Simulation summary

formula & symmetry & system & theory & remark & result \\
\hline
Ti2MnFe & Fm-3m & - & PET-OMat-S (machine-learned potential) & - & volume 13.1 Å³ per atom \\
WNbSi$_4$C$_6$ & P3m1 & - & HSE06 & doubtful: it includes the strain energy of another functional's geometry & formation energy from the elements 0.08 eV/atom \\
Ba2RhPdSn4 & Amm2 & at 6 GPa & r²SCAN & - & density of states within about 0.2 eV of the Fermi energy 0.407 states/eV per atom \\
YbCuIn$_5$ & P4/mmm & - & PBEsol & - & formation energy from the elements -0.26 eV/atom \\
Hf$_3$ZrSe$_8$ & R-3m & - & LDA & - & absorption edge at α = 10 μm⁻¹ 1.409 eV; reflectance at 589 nm 55.12 %; refractive index at 589 nm 2.742; extinction coefficient κ (λ = 589 nm) 3.230; refractive index at 193 nm 1.847; extinction coefficient κ (λ = 193 nm) 2.067 \\
VCoNiSi$_3$ & R3m & [1-100] axis strained uniaxially by +0.75% & r²SCAN & - & cell parameter along the c axis 18.84 Å; ρ 5.381 g cm⁻³; average nearest-neighbor distance ⟨d$_{NN}$⟩ 2.318 Å; shortest Si–neighbor distance in the first coordination shell 2.315 Å; longest Si–neighbour distance in the first coordination sphere 2.678 Å; average transverse strain -0.183 % \\
CrCoAl & I4mm & - & PBEsol & - & minimum optical phonon frequency ω$_{min}$ at the Γ point (imaginary modes negative) 248.0 1/cm \\
Ge$_6$S$_3$Se$_2$Te & Cm & biaxially strained by -1.2% in the (001) plane & PET-OMAD-S (machine-learned potential) & - & E$_{strain}$ 2.127 meV per atom; half-trace of the in-plane stress tensor (compression negative) -1.260 GPa \\